DFT results

With LAK on r2SCAN geometries, we obtain for the 90° Shockley partial dislocation in InAs (indium arsenide) (space group F-43m) (Burgers vector 1/6⟨112⟩, line along ⟨110⟩, glide plane (111), core structure: glide set, with the double-period reconstruction, dipole array with cores 21 Å apart) (remark: not checked against measurements; a filled level lies in the conduction band, which a lone core would probably empty) a total energy per unit length of dislocation line, E_core + E_el + E_SF, As/In core average of 0.468 eV/Å.

With HSE06 on r2SCAN geometries, we obtain for the (0001) Shockley partial with b = 1/3⟨1-100⟩ and 30° character in SiC (silicon carbide) (space group P63mc) (4H polytype, Burgers vector 1/3⟨1-100⟩, line along ⟨11-20⟩, glide plane (0001), core structure: shuffle set, without the glide set's core column, dipole array with cores 17 Å apart) (remark: not checked against measurements; the cell has little or no gap, so it may not be converged) a total energy per unit length of dislocation line, E_core + E_el + E_SF, C/Si core average of 1.953 eV/Å.

With r2SCAN on PBEsol geometries, we obtain for the screw dislocation with Burgers vector 1/2⟨111⟩ in Mo (molybdenum) (space group Im-3m) (Burgers vector 1/2⟨111⟩, line along ⟨111⟩, dipole array with cores 24 Å apart) (remark: not checked against measurements) a dislocation energy per unit length, including core and elastic contributions of 1.267 eV/Å.

Calculations on the Frank partial of interstitial type in AlAs (space group F-43m) (Burgers vector 1/3⟨111⟩, line along ⟨110⟩, fault plane (111), lowest core structure found, dipole array with cores 19 Å apart) with HSE06 on r2SCAN geometries (remark: not checked against measurements; the cell has little or no gap, so it may not be converged; a split core, whose energy depends on the cell) yield a total energy per unit length of dislocation line, E_core + E_el + E_SF, Al/As core average of 1.016 eV/Å.

Calculations on the basal 30° Shockley partial in AlN (space group P63mc) (Burgers vector 1/3⟨1-100⟩, line along ⟨11-20⟩, glide plane (0001), core structure: shuffle set, without the glide set's core column, dipole array with cores 14 Å apart) with dielectric-dependent r2SCAN hybrid on r2SCAN geometries (remark: not checked against measurements) yield a total energy per unit length of dislocation line, E_core + E_el + E_SF, Al/N core average of 1.834 eV/Å.

With r2SCAN on PBEsol geometries, we obtain for the edge dislocation with Burgers vector 1/2⟨110⟩ in Au (gold) (space group Fm-3m) (Burgers vector 1/2⟨110⟩, line along ⟨112⟩, glide plane (111), dipole array with cores 26 Å apart) (remark: not checked against measurements) a dislocation energy per unit length, including core and elastic contributions of 0.303 eV/Å.

Calculations on the perfect basal screw dislocation in InN (space group P63mc) (Burgers vector 1/3⟨11-20⟩, line along ⟨11-20⟩, core structure: glide set, reconstructed with a double period, dipole array with cores 17 Å apart) with LAK on r2SCAN geometries (remark: not checked against measurements; a filled level lies in the conduction band, which a lone core would probably empty) yield a dislocation energy per unit length, including core and elastic contributions of 1.090 eV/Å.

With HSE06 on r2SCAN geometries, we obtain for the Lomer edge dislocation in InP (space group F-43m) (Burgers vector 1/2⟨110⟩, line along ⟨110⟩, glide plane (001), core structure: 5/7 ring, dipole array with cores 21 Å apart) (remark: not checked against measurements; the crystal between the cell's cores is strongly sheared) an E_core + E_el per unit length, mean of In and P cores of 0.964 eV/Å.

With dielectric-dependent r2SCAN hybrid on r2SCAN geometries, we obtain for the perfect 0° (screw) dislocation in CdTe (cadmium telluride) (space group F-43m) (Burgers vector 1/2⟨110⟩, line along ⟨110⟩, core structure: shuffle set, in the middle of a six-membered ring, dipole array with cores 23 Å apart) (remark: not checked against measurements) a dislocation energy per unit length, including core and elastic contributions of 0.369 eV/Å.

With HSE06 on r2SCAN geometries, we obtain for the non-dissociated 60° dislocation in GaP (gallium phosphide) (space group F-43m) (Burgers vector 1/2⟨110⟩, line along ⟨110⟩, glide plane (111), core structure: glide set, with a 5/7 ring and a single period, dipole array with cores 19 Å apart) (remark: not checked against measurements) an E_core + E_el per unit length, mean of Ga and P cores of 1.094 eV/Å.